Tl3SeI (Cmcm); r2SCAN+rVV10; m*_DOS,e: 0.51 m_0; electron effective mass in the lightest direction: 0.24 m_0; largest principal value of the conduction-band effective mass tensor: 0.44 m_0; CB to CB+1 separation ΔE at the CBM k-point: 1.03 eV; valence-band DOS effective mass: 0.43 m_0; hole effective mass in the lightest direction: 0.12 m_0